Compound, System, Theory, Remark, Result
adsorbate-free NiAl(110), "ordered monolayer of the amine C8H19N (R-NH2 → RNH2*, R = octyl)", BEEF-vdW on rev-vdW-DF2 geometries, "not checked against measurements; a small difference, which magnifies errors", "reaction energy ΔE_r per molecule inserted into the monolayer (from 3.46 to 4.33 molecules/nm², negative if downhill) -1.5 eV"
bare Ru(0001), "ordered monolayer of the phosphonic acid C18H39O3P (R-PO(OH)2 → RPO3* + H2, R = octadecyl)", rev-vdW-DF2, "not checked against measurements; a small difference, which magnifies errors", "reaction energy ΔE_r per molecule inserted into the monolayer (from 3.17 to 3.97 molecules/nm², negative if downhill) -4.0 eV; reaction energy ΔE_r per molecule inserted into the monolayer (from 3.97 to 4.54 molecules/nm², negative if downhill) -3.6 eV"
bare rutile TiO2(110), "ordered monolayer of the phosphonic acid C4H11O3P (R-PO(OH)2 → RPO3H* + H*, R = butyl, H* on a surface anion)", BEEF-vdW on rev-vdW-DF2 geometries, "not checked against measurements; sensitive to the slab's thickness; a small difference, which magnifies errors; at one density or more, protons moved, so the layer isn't quite the equation's product", "reaction energy ΔE_r per molecule inserted into the monolayer (from 2.61 to 3.49 molecules/nm², negative if downhill) -1.4 eV"
bare monoclinic ZrO2(001) substrate, "ordered monolayer of the thiol C4H10S (R-SH → RS* + H*, R = butyl, H* on a surface anion)", rev-vdW-DF2, "not checked against measurements; the surface may rebuild to a lower form; a small difference, which magnifies errors", "reaction energy ΔE_r per molecule inserted into the monolayer (from 2.48 to 3.73 molecules/nm², negative if downhill) -1.4 eV"
clean Nb(110), "ordered monolayer of the thiol C10H5F17S (R-SH → RS* + ½ H2, R = 1H,1H,2H,2H-perfluorodecyl)", r2SCAN+rVV10 on rev-vdW-DF2 geometries, "not checked against measurements; a small difference, which magnifies errors", "reaction energy ΔE_r per molecule inserted into the monolayer (from 2.61 to 3.26 molecules/nm², negative if downhill) -4.0 eV; reaction energy ΔE_r per molecule inserted into the monolayer (from 3.26 to 3.72 molecules/nm², negative if downhill) -3.8 eV"
adsorbate-free AlN(10-10), "ordered monolayer of the alcohol C12H26O (R-OH → RO* + H*, R = dodecyl, H* on a surface anion)", rev-vdW-DF2, "not checked against measurements; a small difference, which magnifies errors", "reaction energy ΔE_r per molecule inserted into the monolayer (from 2.59 to 3.24 molecules/nm², negative if downhill) -4.2 eV; reaction energy ΔE_r per molecule inserted into the monolayer (from 3.24 to 4.32 molecules/nm², negative if downhill) -4.0 eV"
adsorbate-free MgO(100), "ordered monolayer of C6H6O (R-OH → RO* + H*, R = phenyl, H* on a surface anion)", optB88-vdW on rev-vdW-DF2 geometries, "not checked against measurements; a small difference, which magnifies errors; at one density or more, protons moved, so the layer isn't quite the equation's product", "reaction energy ΔE_r per molecule inserted into the monolayer (from 3.25 to 3.79 molecules/nm², negative if downhill) -1.2 eV; reaction energy ΔE_r per molecule inserted into the monolayer (from 3.79 to 4.55 molecules/nm², negative if downhill) -0.7 eV"
bare rutile GeO2(110), "ordered monolayer of the carboxylic acid C7H6O2 (R-COOH → RCOO* + H*, R = phenyl, H* on a surface anion)", rev-vdW-DF2, "not checked against measurements; sensitive to the slab's thickness; a small difference, which magnifies errors", "reaction energy ΔE_r per molecule inserted into the monolayer (from 2.80 to 3.74 molecules/nm², negative if downhill) -1.9 eV; reaction energy ΔE_r per molecule inserted into the monolayer (from 3.74 to 4.20 molecules/nm², negative if downhill) -1.3 eV"
"hydroxyl-terminated α-Al2O3(0001) (bridging OH, 15.3 nm⁻²)", "ordered monolayer of the silanetriol C11H27NO3Si (O-H* + R-Si(OH)3 → O-Si(OH)2R* + H2O, R = 11-aminoundecyl)", BEEF-vdW on rev-vdW-DF2 geometries, "not checked against measurements; the silanes aren't cross-linked; a small difference, which magnifies errors", "reaction energy ΔE_r per molecule inserted into the monolayer (from 3.41 to 5.11 molecules/nm², negative if downhill) 0.5 eV"
clean Al(111), "ordered monolayer of the thiol C6H5F9S (R-SH → RS* + ½ H2, R = 1H,1H,2H,2H-perfluorohexyl)", rev-vdW-DF2, "not checked against measurements; a thicker slab binds a little more weakly; a small difference, which magnifies errors", "reaction energy ΔE_r per molecule inserted into the monolayer (from 2.42 to 2.90 molecules/nm², negative if downhill) -1.9 eV; reaction energy ΔE_r per molecule inserted into the monolayer (from 2.90 to 3.63 molecules/nm², negative if downhill) -1.9 eV"
clean Rh(111), "ordered monolayer of the carboxylic acid C13H23F3O2 (R-COOH → RCOO* + ½ H2, R = 12,12,12-trifluorododecyl)", r2SCAN+rVV10 on rev-vdW-DF2 geometries, "not checked against measurements; a small difference, which magnifies errors", "reaction energy ΔE_r per molecule inserted into the monolayer (from 3.22 to 4.02 molecules/nm², negative if downhill) -2.5 eV; reaction energy ΔE_r per molecule inserted into the monolayer (from 4.02 to 4.60 molecules/nm², negative if downhill) -1.4 eV"